DFT results

epsilon-vanadyl phosphate [Cc]
functional: r2SCAN
calculated density: 3.29 g/cm^3
energy above the convex hull of competing phases: -71 meV per atom
atomization energy per atom: 5.61 eV per atom

(105)-oriented HoFe₂B₂ surface [I4/mmm]
functional: r2SCAN
surface energy: 2.25 J m⁻²